Calculated properties

strained cells' levels (r²SCAN, without spin-orbit coupling) predicts that AgCuO2 in I4_1/a (temperature: 600, bands: hse06, carriers: holes, doping: 19) has a deformation potential constant for holes of 3.5 eV. strained cells' levels (r²SCAN, without spin-orbit coupling) gives Se8S in P2/c (temperature: 600, bands: hse06, carriers: holes, doping: 19) a deformation potential constant for holes of 1.0 eV. strained cells' levels (r²SCAN, without spin-orbit coupling) gives LiGa6Si in R-3m (temperature: 900, bands: hse06, carriers: holes, doping: 19) a deformation potential constant for holes of 1.6 eV. strained cells' levels (r²SCAN, without spin-orbit coupling) gives Cu2ZnGeTe4 in Pc (temperature: 600, bands: hse06, carriers: holes, doping: 19) a deformation potential constant for holes of 2.7 eV. strained cells' levels (r²SCAN, without spin-orbit coupling) gives AgScSe2 in R3m (temperature: 300, bands: hse06, carriers: holes, doping: 19) a deformation potential constant for holes of 2.1 eV. strained cells' levels (r²SCAN, without spin-orbit coupling) gives Hg2As3P in P2_1 a deformation potential constant for holes of 1.8 eV. strained cells' levels (r²SCAN, without spin-orbit coupling) predicts that Ca6Sn2NH in Fm-3m (temperature: 600, bands: hse06, carriers: holes, doping: 19) has a deformation potential constant for holes of 4.4 eV. strained cells' levels (r²SCAN, without spin-orbit coupling) predicts that sulvanite-type copper vanadium telluride (temperature: 600, bands: hse06, carriers: holes, doping: 19) has a deformation potential constant for holes of 1.0 eV.